First-principles data

In experiments on Na2KSb (cubic, Fm-3m), the band gap is 1.0 eV (p-type photocathode). Within HSE06, rhombohedral Na2KSb (space group No. 160) is found to have a calculated minimum direct band gap of 0.712 eV. tetragonal ScLaP (space group No. 139) was studied in PET-OMAD-S (machine-learned potential) (remark: without LO-TO splitting), where its maximum zone-center phonon frequency (no LO-TO splitting) equals 326 cm^-1. Within WC, Cs2AgAuCd2Se4 (space group C2/m) is found to have a calculated VBM–CBM gap of 1.57 eV. trigonal In6P3AsSb2 (space group No. 156) was studied in PBEsol, where its Hill-averaged shear modulus GH equals 24.12 GPa, its Hill Young's modulus EH equals 63.01 GPa, its stiffness matrix element C11 equals 89.61 GPa, its stiffness matrix element C12 equals 39.90 GPa, its stiffness matrix element C13 equals 31.70 GPa and its stiffness matrix element C33 equals 102.5 GPa. Within r2SCAN, tetragonal Mn4Mo (space group No. 87) (remark: doubtful) is found to have an electronic DOS in a window of about ±0.2 eV centered on the Fermi energy of 0.949 states/eV per atom, a spin polarization ratio near the Fermi energy of -40.22 % and a largest on-site spin moment of 3.560 Bohr magnetons. MgCu2SiSeTe3 (space group Cm) (+2.25% biaxial strain in the (001) plane, other dimensions held) was studied in PBEsol (remark: without LO-TO splitting), where its maximum zone-center phonon frequency (no LO-TO splitting) equals 347 cm^-1. Within MS-B86bl, orthorhombic WNb2HfN4 (space group No. 25) is found to have an electronic DOS in a window of about ±0.2 eV centered on the Fermi energy of 0.202 states/eV per atom. Within SevenNet-0 (machine-learned potential), triclinic AlInCu2Se3S (space group No. 1) is found to have a mean atomic volume of 22.8 Å^3/atom. half-Heusler HfPtGe (space group F-43m) was studied in ωB97X, where its calculated VBM–CBM gap equals 5.44 eV. Within MS1, monoclinic PbCa2Cl6 (space group No. 12) (remark: doubtful: it includes the strain energy of another functional's geometry) is found to have a formation energy from the elements of -2.05 eV/atom. Within PET-MAD-S 1.6 (machine-learned potential), tetragonal GaZn2LiO4 (space group No. 121) is found to have an incompressibility of 118 GPa. AlGaO2 (space group Imm2) was studied in r²SCAN+D3(BJ)-ATM, where its highest zone-center phonon frequency of the computed cell equals 751.3 cm^-1. monoclinic Pb3SeTe2 (space group No. 15) was studied in B3LYP, where its calculated minimum direct band gap equals 1.418 eV. Within MACE-MPA-0 (machine-learned potential), orthorhombic Tl2KNaBr4 (space group No. 65) is found to have a Hill-averaged shear modulus GH of 6.77 GPa, a Hill Young's modulus EH of 18.05 GPa, a highest zone-center phonon frequency of the computed cell of 117.7 cm^-1, a mixing enthalpy with respect to Cmmm NaTl3Br4 and Cmmm NaK3Br4 of -2.699 meV atom⁻¹, a ν (Hill average) of 0.334 and an isotropic aggregate VP of 2.451 km s⁻¹. Within r2SCAN, rhombohedral GaIn4P2Sb3 (space group No. 160) is found to have an a of 4.391 Å, a c of 53.93 Å, a density of 5.290 g/cm³, a mean distance to the closest neighbouring atom of 2.624 Å, a shortest Sb–X distance (X in the first shell) of 2.681 Å and a longest Sb–neighbour distance in the first coordination sphere of 2.834 Å. Within HSE06, orthorhombic Pd3Eu2 (space group No. 71) is found to have a formation energy from the elements of -0.76 eV/atom. Within PET-OMat-S (machine-learned potential), orthorhombic CuTi (space group No. 65) is found to have a highest zone-center phonon frequency of the computed cell of 251.9 cm^-1. Within PBEsol, orthorhombic Au5Pt (space group No. 65) is found to have a softest optical mode frequency at q = 0 (negative if unstable) of 78.56 cm^-1. tetragonal GaNb2AlSb2 (space group No. 115) was studied in LDA, where its formation energy from the elements equals -0.31 eV/atom. Within r²SCAN+D4, monoclinic AuBaO2 (space group No. 12) is found to have a formation energy from the elements of -1.65 eV/atom. Within r2SCAN, orthorhombic NbTl3O4 (space group No. 44) is found to have a mean atomic volume of 21.4 Å^3/atom. hexagonal BiSeBr (bismuth selenobromide) (space group No. 186) (+2.25% biaxial strain in the (0001) plane) was studied in LDA, where its mean atomic volume equals 30.2 Å^3/atom. Within HSE06, Mg6Al2N (space group Fm-3m) (on the lattice of Mg6Ga2N) is found to have an electronic DOS in a window of about ±0.2 eV centered on the Fermi energy of 0.378 states/eV per atom. Within r2SCAN, SrHOBr (space group P63mc) (remark: without LO-TO splitting) is found to have a maximum zone-center phonon frequency (no LO-TO splitting) of 3747 cm^-1. Within PET-MAD-S 1.6 (machine-learned potential), trigonal Ga3In3P4Sb2 (space group No. 156) is found to have a stiffness matrix element C44 of 26.93 GPa, a ν (Hill average) of 0.284, a Vickers hardness predicted by an empirical model of 4.535 GPa, an isotropic aggregate VP of 4.484 km s⁻¹, a polycrystalline shear wave velocity of 2.463 km s⁻¹ and an elastic Debye temperature θD of 276.8 K. Within BEEF-vdW, tetragonal CuTaZrHf (space group No. 139) is found to have an electronic DOS in a window of about ±0.4 eV centered on the Fermi energy of 0.940 states/eV per atom. orthorhombic Al3In2As3P2 (space group No. 44) was studied in vdW-DF-cx (remark: doubtful: it includes the strain energy of another functional's geometry), where its formation energy from the elements equals -0.37 eV/atom. Within PBEsol, hexagonal AlZnNb4C2 (space group No. 187) (remark: without LO-TO splitting) is found to have a maximum zone-center phonon frequency (no LO-TO splitting) of 664 cm^-1. tetragonal AgAu5Si (space group No. 123) was studied in PBEsol, where its formation energy from the elements equals -0.06 eV/atom. Within PBEsol, HfZrMn4 (space group F-43m) (+1% uniaxial strain along [110]) (remark: without LO-TO splitting) is found to have a maximum zone-center phonon frequency (no LO-TO splitting) of 329 cm^-1. tetragonal BiAgF4 (space group No. 141) was studied in PBEsol, where its elastic Debye temperature θD equals 234.6 K. rhombohedral ordered Mg0.8Zn0.2S (space group No. 160) was studied in optB88-vdW, where its formation energy from the elements equals -1.52 eV/atom.